Calculated properties

Zn$_2$GeS$_4$ (space group I-42m, #121) by DD-r2SCANH with spin-orbit coupling -> calculated energy gap 4.1 eV
Sm$_6$RuO$_{12}$ (space group R-3, #148) by r2SCAN with the gap of HSE06, with independent particles -> imaginary part of the film's refractive index at 193 nm 0.57, film n at 193 nm 2.35
Nb$_2$MnFe$_3$ (space group P6$_3$/mmc, #194) by r²SCAN -> average volume per atom 14 A^3/atom
chalcopyrite MgSiAs$_2$ (space group I-42d, #122) by r2SCAN+rVV10, for one domain at 0 K -> abs(d$_{33}$) 0.0 pC/N
Nb$_6$RhPd (space group Pm-3, #200), (321) surface by r²SCAN -> surface energy per unit area 2.6 J/m2
ZrSn$_4$O$_{10}$ (space group P-1, #2) by TASK -> calculated E$_g$^dir − E$_g$ (TASK) 0.00 eV
RuSeS (space group P213) by HSE06 with spin-orbit coupling where it matters, averaged at 300 K, over all directions -> ⟨m$_h$*⟩ (HSE06) 2.273 m_e
MgAuZn (space group Cmcm, #63) by r2SCAN, from the Fermi surface -> average Drude plasma frequency 7.01 eV
AlAsO$_3$ (space group Pnma, #62), temperature: 300 by r2SCAN+rVV10 -> LTC in the direction of easiest heat flow at 300 K from the phonon Boltzmann equation at the r2SCAN level 6.94 W/m-K, direction-averaged phonon thermal conductivity of the isotopically pure crystal at 300 K from the Boltzmann transport equation with r2SCAN 6.69 W/m-K, 4-phonon to total scattering rate ratio for heat-carrying modes (phonon BTE, r2SCAN, 300 K) 4.7 %, phonon MFP at 50% of cumulative κ$_L$ at 300 K from the Boltzmann transport equation with r2SCAN 31.9 nm, r2SCAN phonon thermal conductivity in the a direction at 300 K from Boltzmann transport theory 6.82 W/m-K, phonon thermal conductivity along b at 300 K from r²SCAN Boltzmann transport calculations 6.94 W/m-K
Ta$_2$Co$_3$Si (space group P6$_3$/mmc, #194) by r²SCAN -> formation energy -0.4 eV atom⁻¹
U$_2$Co$_2$Al (space group P4/mbm, #127) by r²SCAN -> mass density 12.01 g/cm^3, decomposition energy ΔE$_d$ (compound minus competing phases) 118 meV atom⁻¹, E$_{coh}$ 4.94 eV atom⁻¹, Fermi-level density of states 0.83 per eV per atom; vs experiment: density 11.85 g/cm³ (U3Si2 type, X-ray density)
ErFe₂Co₂B (space group Cmm2), (221) slab by r²SCAN -> surface energy per unit area 2.3 J/m2